When tetragonal Co4Ni15Ir [P4/mmm, #123] is calculated with r2SCAN, the magnetisation is 1.06 T and the spin polarisation at Fermi level is -75 %.
When triclinic GaTi5Se8 [P1, #1] is calculated with r2SCAN, the magnetisation is 0.15 T and the spin polarisation at Fermi level is 33 %.
When monoclinic CsFeInCl6 [C2, #5] is calculated with r2SCAN+U+rVV10, the magnetisation is 0.16 T.
When cubic PuSb4O12 [Im-3, #204] is calculated with r2SCAN, the magnetisation is 0.21 T.
We ran r2SCAN+U on tetragonal Sr2Cu3O4Br2 [I4/mmm, #139] and found that its magnetisation is 0.058 T.
When tetragonal Hf3Co2Ru [P4/mmm, #123] is calculated with r2SCAN, the magnetisation is 0.24 T and the spin polarisation at Fermi level is 54 %.
We ran r2SCAN on orthorhombic Sr6MgCu2 [Immm, #71] and found that its magnetisation is 0.014 T and its spin polarisation at Fermi level is 0.0 %.
We ran r2SCAN+rVV10 on monoclinic CsPuCl4 [P21/c, #14] and found that its magnetisation is 0.29 T.
When CuNi4S8 [F-43m] is calculated with r2SCAN, the magnetisation is 0.031 T and the spin polarisation at Fermi level is 26 %.
When orthorhombic VIr2Pd [Amm2, #38] is calculated with r2SCAN, the magnetisation is 0.022 T and the spin polarisation at Fermi level is 11 %.
When cubic Mn (manganese metal) [I-43m, #217] is calculated with r2SCAN, the magnetisation is 0.30 T and the spin polarisation at Fermi level is 13 %.
We ran r2SCAN on V2MnNi9 [P4/mmm] and found that its magnetisation is 0.46 T and its spin polarisation at Fermi level is 63 %.
When cubic Mn22CoC6 [Fm-3m, #225] is calculated with r2SCAN, the magnetisation is 0.037 T and the spin polarisation at Fermi level is 2 %.
We ran r2SCAN+rVV10 on hexagonal Eu5Bi3 [P63/mcm, #193] and found that its magnetisation is 1.52 T and its spin polarisation at Fermi level is 99 %.
We ran r2SCAN on tetragonal NiRhPt6 [P4/mmm, #123] and found that its magnetisation is 0.40 T and its spin polarisation at Fermi level is -28 %.
When monoclinic Sr2ZnTaO6 [P21/c, #14] is calculated with r2SCAN, the magnetisation is 0.092 T and the spin polarisation at Fermi level is -88 %.
We ran r2SCAN+U+rVV10 on monoclinic Cu2FeBr6 [C2/c, #15] and found that its magnetisation is 0.047 T and its spin polarisation at Fermi level is -100 %.
When rhombohedral TlReF6 [R-3m, #166] is calculated with r2SCAN, the magnetisation is 0.17 T.
When monoclinic Y2V4Fe3C3 [C2/c, #15] is calculated with r2SCAN, the magnetisation is 0.35 T and the spin polarisation at Fermi level is 37 %.
When monoclinic Li4Cr3Ti5O16 [Cm, #8] is calculated with r2SCAN+U, the magnetisation is 0.042 T.
When KPb2NpCl8 [P2/m] is calculated with r2SCAN+rVV10, the magnetisation is 0.12 T.
When tetragonal TiCrMn2 [P4/mmm, #123] is calculated with r2SCAN, the magnetisation is 0.36 T and the spin polarisation at Fermi level is -9 %.
We ran r2SCAN+U on monoclinic MnAl2Sb2(PO4)6 [P21/c, #14] and found that its magnetisation is 0.14 T.
We ran r2SCAN on tetragonal LiGdCr2O8 [I-4m2, #119] and found that its magnetisation is 0.52 T.